Within r2SCAN+rVV10, polar orthorhombic (Pca21) Hf0.25Zr0.75O2 with Mg on 3.12% of the cation sites and compensating vacancies on 1.56% of the O sites (fully relaxed, one Zr24Hf7MgO63 special quasirandom structure (SQS), single-domain, x_1 along the long axis and x_3 along P, with P referenced to fluorite) (remark: not checked against measurements) is found to have a piezoelectric strain constant d33 of -2.1 pm/V, a piezoelectric strain constant d31 of -2.3 pm/V, a piezoelectric strain constant d32 of -3.0 pm/V, a piezoelectric strain constant d15 of -2.8 pm/V, a piezoelectric strain constant d24 of 8.3 pm/V and a thin-film piezoelectric coefficient d33,f along c, substrate-clamped of -3.74 pm/V.
A gain peak (mostly the antisymmetric C-H stretch of CH3 bonded to N) in the infrared difference spectrum (after less before, reacting groups only, field normal to the surface, 20 cm-1 line width) of the step O-SiMe3* + ZrCp(NMe2)3 → O-Zr(C5H5)(NMe2)2* + SiMe3(NMe2) (earlier: SiMe3(NMe2) binds at O-H and loses NMe2 as HNMe2) on hydroxylated (101) face of α-cristobalite SiO2 with 4.9 OH nm⁻² present as single silanols (cell area 1.6 nm²) was studied in r2SCAN+rVV10 (remark: such values missed their lab check in r2SCAN+rVV10; the product may have lower forms), where its ω_harm equals 2991 1/cm.
Within binary-encounter-Bethe (BEB) theory on G0W0 levels//ωB97X-D3(BJ), gaseous Ge(OH)3 (name: trihydroxogermanium) (remark: not checked against measurements) is found to have a σ_ion (total, electron impact, 70 eV) of 9.08 Å², a σ_ion (total, electron impact, 100 eV) of 9.13 Å², a σ_ion (total, electron impact, 200 eV) of 7.63 Å², a σ_ion (total, electron impact, 500 eV) of 4.66 Å² and a σ_ion (total, electron impact, 1000 eV) of 2.87 Å².
Within rev-vdW-DF2//r2SCAN+rVV10, the reaction NH2* → NH* + H* (decomposition of an adsorbed fragment; the group's H moves to a surface Si atom that is bonded to its site) at the two atoms of one dimer (Si-NH2 and bare Si) on otherwise H-covered 3C-SiC(001)-2×1 (1.52 nm² cell) (remark: r2SCAN+rVV10 missed its lab check on barriers; other bonds change too; the reference surface relaxed to a lower form) is found to have a reverse reaction barrier of 0.55 eV.
Within PBEsol ΔSCF on r2SCAN+rVV10 geometries, a C atom (in C6H6N; bonded to H and 2 C; one of 4 alike) of the adsorbed product of the step OH* + aniline → NHPh* + H2O on hydroxylated monoclinic ZrO2(-111), with 4.5 bridging OH per nm² (coverage 0.75 per nm²) (remark: not checked against measurements; the product may have lower forms) is found to have a core-level C 1s binding-energy shift (relative to C bonded to H and 2 C in gaseous aniline, C-C 1.39 to 1.40 Å) of -1.09 eV.
Al on Hf's site next to S on O's site in monoclinic HfO2 (space group P21/c) (charge 0, spin 1/2, on the O site with 3 Hf at a mean 2.08 Å, about C1 symmetry, nucleus: Hf with 7 O at 2.08 to 2.24 Å and 1 S at 3.02 Å, 3.02 Å from the atom with the most spin) was studied in HSE (remark: this charge is never the stable one), where its Voronoi atomic spin population ρ equals -0.008 electrons, its l = 1 component of the spin population in the atom's PAW sphere equals -0.001 electrons and its d-orbital spin population in the atom's PAW sphere equals -0.008 electrons.
Within HSE, near-interface O vacancy in Al2SiO5/GaN(0001) (interface 2, GaN (000-1) (N face)/amorphous Al2SiO5, d = 4.8 Å into the Al2SiO5, site bonded to 3 Al atoms) (remark: one site in one model; one charge is only metastable; the glass itself may hold the carrier; includes a wider rearrangement of the stack; not converged with the cell's size; a lower structure may be missing; this method missed its lab check) is found to have an energy of the +2/0 transition level relative to the valence-band edge of GaN of 4.06 eV, a trap depth below the GaN conduction band edge, +2/0 transition of -0.85 eV, a (+2/0) charge transition level above the a-Al2SiO5 VBM of 4.93 eV and an EC − Et (+2/0, a-Al2SiO5) of 0.78 eV.
Within HSE06 on r2SCAN geometries, a Zn atom (bonded to 4 O; 3.85 Å from the defect) at interstitial H (charge -1; as a hydroxyl; nearest metals Zn at 2.5 Å, In at 2.5 Å, Zn at 2.5 Å, In at 2.9 Å and Zn at 3.1 Å) in amorphous In-Zn oxide (In:Zn = 2:1) (remark: such values missed their lab check; a learned potential made the glass; it may ionize in a larger cell; metals trap two of the electrons, and in HSE06 such forms are almost never as stable as charge +1) is found to have a ⁶⁷Zn quadrupolar coupling constant C_Q of 35.1 MHz.